DFT results

Within r2SCAN+rVV10//rev-vdW-DF2, SiBrCl adsorbed on Si-terminated hexagonal MoSi2(10-11) (remark: the same calculation in rev-vdW-DF2 missed its lab check; some starts fell apart, so it may be short-lived) is found to have a formation energy (against HCl(g), SiH4(g), HBr(g) and H2(g)) of -2.70 eV.